Computed values

r²SCAN run on rhombohedral V2WMo2 (space group R-3m), (10-11) surface, film thickness 10.8 Å finished: average nearest-neighbour interatomic distance = 2.560 angstrom, extent of the slab's atomic coordinates along the surface normal = 9.793 angstrom, separation of the closest pair of atoms = 2.469 angstrom
HISS run on monoclinic Ba3MoO6 (space group C2/m) finished: calculated band-gap energy = 3.98 eV
r²SCAN run on trigonal In2GaTe3 (space group P-3m1) (remark: doubtful) finished: electronic DOS in a window of about ±0.4 eV centered on the Fermi energy = 0.426 states/eV per atom
r2SCAN+rVV10 run on Li3Ta2NbCo3Al3 (space group Imm2) finished: mean atomic volume = 12.8 Å³/atom
LDA run on orthorhombic Fe2Pt3 (space group Fdd2), (100) surface, film thickness 4.6 Å finished: work function Φ = 5.67 eV
HSE run on hexagonal Sc3FeIn3Ge2 (space group P-62m), (10-10) surface, film thickness 18.3 Å finished: calculated band-gap energy = 0.00 eV
Hartree-Fock run on Bi2Si3O9 (space group P63/m) finished: calculated largest spacing between adjacent energy levels near the Fermi level = 13.38 eV, calculated HOMO-LUMO energy gap ΔEHL = 13.38 eV
GGA-PBEsol run on monoclinic ordered Sn0.5Ge6.5C (space group Cm), Al_Ge (site 1 of 13), 1 out of 39 finished: electronic DOS in a window of about ±0.4 eV centered on the Fermi energy = 0.140 states/eV per atom
r²SCAN run on Zr8Cu (space group I4/mmm), (100) surface, 18.9 Å film finished: average nearest-neighbour interatomic distance = 3.008 angstrom, extent of the slab's atomic coordinates along the surface normal = 17.18 angstrom, separation of the closest pair of atoms = 2.651 angstrom
N12 run on Ba2Au4Ga3Sb (space group P-4m2), Ge substituting for Sb, 1 in 4 finished: electronic DOS in a window of about ±0.4 eV centered on the Fermi energy = 0.504 states/eV per atom
HSE run on rhombohedral La2BiTe (space group R-3m), P_Te, 1 out of 7 finished: substitution energy = 0.12 eV
LDA run on trigonal TiNb3C2P2 (space group P3m1) finished: electronic DOS in a window of about ±0.2 eV centered on the Fermi energy = 0.275 states/eV per atom
PET-OMat-S (machine-learned potential) run on trigonal Zr3Ti3Ge2Si (space group P31m), As_Ge, 1 out of 12 finished: substitution energy = -0.81 eV
r2SCAN+rVV10 run on monoclinic Ti2NbMoSe8 (space group Cm), V_Se^{×} (site 7 of 8), 24-atom supercell finished: avg. 1NN radial relaxation around the defect (+ outward, − inward) = 0.224 angstrom, maximum atomic displacement in the host lattice = 0.544 angstrom
r²SCAN run on rhombohedral Mo6Ni7 (space group R-3m) finished: heat of formation = 0.00 eV/atom
r²SCAN run on WSe3O12 (space group R-3) finished: electron effective mass m* = 0.53 mₑ
HSE run on Ti2Ga5 (space group P4/mbm), (100) surface, 9.0 Å film (remark: doubtful: it includes the strain energy of another functional's geometry) finished: γ_surf = 1.63 J/m^2
LDA run on TaNbNi2Al4 (space group Cm), W substituting for Ta, 1 in 4 finished: electronic DOS in a window of about ±0.4 eV centered on the Fermi energy = 0.710 states/eV per atom
LDA run on CaPdAgSi2 (space group I-4m2), (100) surface, 10.5 Å film (remark: doubtful: it includes the strain energy of another functional's geometry) finished: γ_surf = 1.31 J/m^2
SCAN+rVV10 run on hexagonal Zr2Ti3Al (space group P-62c), Ti_Zr^{×}, 36-atom supercell finished: electronic DOS in a window of about ±0.4 eV centered on the Fermi energy = 1.143 states/eV per atom
GGA-PBEsol run on BaCaSn (space group Pnma), (001) surface, 9.6 Å film finished: E_vac − E_CBM = 2.14 eV
r²SCAN run on hexagonal ordered Ta0.875Nb0.125N (space group P-6m2) finished: electronic DOS in a window of about ±0.4 eV centered on the Fermi energy = 0.160 states/eV per atom, mixing energy relative to NbN and TaN in the P63/mmc structure = -1.993 meV per atom
HSE run on Y2ScGa3O9 (space group P63) finished: heat of formation = -2.91 eV/atom
r²SCAN run on Hf4CN (space group Cmmm), W substituting for Hf (next to 2 C and 1 N), 1 in 16 finished: electronic DOS in a window of about ±0.4 eV centered on the Fermi energy = 0.397 states/eV per atom
GGA-PBEsol run on triclinic Sc5Ir3 (space group P-1), V_Ir^{×} (9-fold site), 32-atom supercell finished: electronic DOS in a window of about ±0.4 eV centered on the Fermi energy = 0.845 states/eV per atom
rev-vdW-DF2 run on TaW3S2Se6 (space group P-6m2), neutral S interstitial, 48-atom cell finished: electronic DOS in a window of about ±0.4 eV centered on the Fermi energy = 0.188 states/eV per atom
r²SCAN run on BaAu2InSn, (100) thin film, approximately 9 Å thick, with Pt on the outermost Au sites finished: work function Φ = 3.66 eV
HSE run on monoclinic Ga2S3 (space group Cm) finished: calculated largest spacing between adjacent energy levels near the Fermi level = 2.518 eV, calculated HOMO-LUMO energy gap ΔEHL = 2.518 eV; vs measured: Ga2S3 (α): band gap 3.42 eV (77 K, transmission and reflectivity)
r²SCAN run on rhombohedral Hf2ZrCr2N5 (space group R-3m) finished: lattice constant a = 3.135 angstrom, c = 37.76 angstrom
r2SCAN+D3(BJ)-ATM run on trigonal MoVC2 (space group P-3m1) finished: electronic DOS in a window of about ±0.2 eV centered on the Fermi energy = 0.767 states/eV per atom, average Fermi velocity = 3.019 10⁵ m/s
LDA run on hexagonal NbMo3C2N2 (space group P-6m2) finished: electronic DOS in a window of about ±0.4 eV centered on the Fermi energy = 0.271 states/eV per atom
PBEsol+DMFT run on orthorhombic TaMo2ReSe8 (space group Pmm2), V_Se^{×} (next to 1 Mo and 2 Ta), 24-atom supercell finished: maximum long-time d-shell magnetic moment in the paramagnetic phase = 0.241 Bohr magnetons, maximum instantaneous local moment of a d shell = 1.795 Bohr magnetons